crystal	case	method	remark	out-of-plane electric field in the film (negative when opposite to the polarization) [MV/cm]
short-circuited Mo(110)/Pca2_1-Hf0.5Zr0.5O2(001)/Mo(110) heterostructure	8 cation planes thick, ordered alloy, bcc Mo strained to fit the film, abrupt single-domain model, polarization counted from cubic fluorite, with 1/2 O removed and 1/2 F added for each outermost cation at its top interface, polarized away from the top interface	PBEsol on r²SCAN+rVV10 geometries	not checked against measurements	-0.6
ferroelectric orthorhombic (Pca2_1) ZrO2(001) sandwiched between short-circuited Si-terminated CoSi2(001) electrodes	monodomain ferroelectric 8 cation layers thick, CoSi2 (CaF2 structure) constrained to its in-plane lattice, abrupt interfaces, polarization with respect to Fm-3m fluorite	TASK on r²SCAN+rVV10 geometries	not checked against measurements	0.1
short-circuited MIM structure (insulator: wurtzite AlN(0001), electrodes: NiAl(110))	8 cation layers thick, CsCl-type NiAl strained to match the film, abrupt interfaces, single domain	PBEsol on r²SCAN+rVV10 geometries	not checked against measurements; the electrode is strained by up to 6.0%	2.3
a shorted capacitor of tetragonal (P4mm) BaTiO3 (001) between SrO-ended SrRuO3(001) electrodes	17 cation planes thick, ending in TiO2, cubic perovskite SrRuO3 strained to fit the film, abrupt single-domain model, with Zr in place of all the outermost cations at its top interface, polarized away from the top interface	TASK on r²SCAN+rVV10 geometries	not checked against measurements; a band edge is near the Fermi level in r2SCAN+rVV10, so carriers may spill into the film	-2.2
a shorted capacitor of polar (Pca21) Hf0.5Zr0.5O2 (001) between RuAl(110) electrodes	8 cation planes thick, ordered alloy, CsCl-type RuAl strained to fit the film, abrupt single-domain model, polarization counted from cubic fluorite	PBEsol on r²SCAN+rVV10 geometries	not checked against measurements	-0.7
short-circuited W(110)/Pca2_1-Hf0.5Zr0.5O2(001)/W(110) heterostructure	8 cation planes thick, ordered alloy, bcc W strained to fit the film, abrupt single-domain model, polarization counted from cubic fluorite, with 1/2 O added and 1/2 H added for each outermost cation at its top interface, polarized toward the top interface	r²SCAN+rVV10	not checked against measurements	0.4
tetragonal KNbO3(001) film (space group P4mm) between two short-circuited SrO-terminated SrVO3(001) electrodes	single-domain NbO2-terminated slab, 17 cation layers thick, cubic perovskite SrVO3 constrained to the slab's in-plane lattice, abrupt contacts	LDA on r²SCAN+rVV10 geometries	not checked against measurements; sensitive to the k-mesh; carriers spilled into the film in r2SCAN+rVV10, so barriers and fields reflect a pinned band edge, not the interface	-0.4
a shorted capacitor of wurtzite Al0.67Sc0.33N (0001) between Ta-ended TaC(111) electrodes	8 cation planes thick, ordered alloy with zigzag chains of the rarer cation, rock-salt TaC strained to fit the film, abrupt single-domain model	TASK on r²SCAN+rVV10 geometries	not checked against measurements; carriers spilled into the film in r2SCAN+rVV10, so barriers and fields reflect a pinned band edge, not the interface	-7.7
a shorted capacitor of polar (Pca21) ZrO2 (111) between W(111) electrodes	6 cation planes thick, bcc W strained to fit the film, abrupt single-domain model, polarization counted from cubic fluorite	r²SCAN+rVV10	not checked against measurements; the electrode is strained by up to 7.2%	1.1
tetragonal PbTiO3(001) film (space group P4mm) between two short-circuited RuO2-terminated SrRuO3(001) electrodes	single-domain PbO-terminated slab, 25 cation layers thick, cubic perovskite SrRuO3 constrained to the slab's in-plane lattice, abrupt contacts	RPBE on r²SCAN+rVV10 geometries	not checked against measurements; carriers spilled into the film in r2SCAN+rVV10, so barriers and fields reflect a pinned band edge, not the interface	-2.5
short-circuited Ru(0001)/Pca2_1-Hf0.5Zr0.5O2(111)/Ru(0001) heterostructure	6 cation planes thick, ordered alloy, hcp Ru strained to fit the film, abrupt single-domain model, polarization counted from cubic fluorite, with 1 O added for each outermost cation at its top interface, polarized away from the top interface	RPBE on r²SCAN+rVV10 geometries	not checked against measurements	-3.4
wurtzite Al0.67Sc0.33N(0001) film sandwiched between Hf-terminated HfN(111) electrodes under short-circuit conditions	tFE = 8 cation layers, ordered alloy (minority-cation zigzag chains), B1-HfN strained to match the FE, single domain, abrupt electrode/FE interfaces	r²SCAN+rVV10	not checked against measurements; a band edge is near the Fermi level in r2SCAN+rVV10, so carriers may spill into the film	-2.7
a shorted capacitor of wurtzite Al0.67Sc0.33N (0001) between Al-ended CoAl(001) electrodes	8 cation planes thick, ordered alloy with zigzag chains of the rarer cation, CsCl-type CoAl strained to fit the film, abrupt single-domain model	RPBE on r²SCAN+rVV10 geometries	not checked against measurements; sensitive to spin	4.7
ferroelectric orthorhombic (Pca2_1) HfO2(001) sandwiched between short-circuited Si-terminated WSi2(001) electrodes	8 cation planes thick, tetragonal WSi2 strained to fit the film, abrupt single-domain model, polarization counted from cubic fluorite	LDA on r²SCAN+rVV10 geometries	not checked against measurements	3.4
(0001)-oriented wurtzite-type AlN between Re(0001) electrodes at zero bias	8 cation planes thick, hcp Re strained to fit the film, abrupt single-domain model	PBEsol on r²SCAN+rVV10 geometries	not checked against measurements	1.5
a shorted capacitor of polar (Pca21) HfO2 (001) between Mo(110) electrodes	6 cation planes thick, bcc Mo strained to fit the film, abrupt single-domain model, polarization counted from cubic fluorite	LDA on r²SCAN+rVV10 geometries	not checked against measurements; the film is so thin that its interfaces distort its middle	1.5